{"compound": "RuIr2ZnGa2Ge2", "space_group": "Pnn2, No. 34", "method": "PBEsol", "shear modulus [GPa]": 84, "elastic modulus (E) [GPa]": 219}
{"compound": "SbSF", "space_group": "P21/c, No. 14", "method": "r2SCAN+rVV10", "net magnetization [μB per atom]": 0.0}
{"compound": "ZrHg3", "space_group": "Pm-3m", "system": "spin-orbit: if heavy", "method": "Eliashberg theory (on r2SCAN's linear response, with PBEsol's spin-orbit correction)", "coherence length ξ of the defect-free superconductor from r2SCAN, with any correction for spin-orbit interaction [nm]": 218, "r2SCAN λ⟨ω²⟩ with spin-orbit correction where applied [meV²]": 59}
{"compound": "RuSiSe", "space_group": "Pmn21, No. 31", "method": "r2SCAN+rVV10", "average volume per atom [Å^3/atom]": 16}
{"compound": "MnTi3Cl8", "space_group": "P-3m1", "method": "r2SCAN+U+rVV10", "calculated band gap [eV]": 1.7}
{"compound": "BaLa4Si3O13", "space_group": "P-6", "method": "Boltzmann equation in the hybrid HSE06", "fractional contribution of the wave-like channel to κph at T = 300 K (BTE, HSE06 force constants) [%]": 29.24, "highest-to-lowest directional ratio of lattice thermal conductivity κl at 300 K obtained by solving the BTE with HSE06": 1.18, "LTC in the most thermally resistive direction at 300 K from the phonon Boltzmann equation at the HSE06 level [W/m-K]": 1.56, "mean phonon Γ/ω (HSE06, 300 K) [%]": 4.0, "mean phonon thermal conductivity at 300 K from Boltzmann transport with the HSE06 hybrid functional [W/m-K]": 1.74}
{"compound": "TbBO3", "space_group": "C2/c", "method": "a learned potential, quasi-harmonic to first order, on a structure that the potential relaxed and DFT didn't", "MLIP-predicted CLTE at T = 300 K, averaged over the three axes [ppm/K]": 6.2, "average linear CTE (300–1000 K, MLIP) [ppm/K]": 7.6, "average Grüneisen parameter at 300 K from a machine-learning potential": 1.31, "(∂P/∂T)_V at 300 K from a machine-learned interatomic potential [MPa/K]": 3.11}
{"compound": "U5Mo", "space_group": "P6mm, No. 183", "method": "r2SCAN+rVV10", "density [g/cm^3]": 18.64, "crystal binding energy relative to isolated atoms [eV/atom]": 5.83, "density of states at the Fermi energy [per eV per atom]": 1.248}
{"compound": "TiTa3", "space_group": "R3m, No. 160", "method": "PBEsol", "density [g/cm^3]": 14.12, "decomposition energy (negative if stable) [meV per atom]": 32, "density of states at the Fermi energy [per eV per atom]": 1.30}
{"compound": "Al5RhTe3O18", "space_group": "Cmm2, No. 35", "system": "(010)-oriented surface", "method": "r2SCAN", "remark": "may be polar", "γ_surf [J/m²]": 1.5}
{"compound": "Mn2TiO6", "space_group": "C2/m, No. 12", "method": "r2SCAN+U", "average volume per atom [Å^3/atom]": 10}
{"compound": "Ga3AsS3", "space_group": "Pmn21, No. 31", "method": "r2SCAN+rVV10", "shear modulus [GPa]": 27, "elastic modulus (E) [GPa]": 68}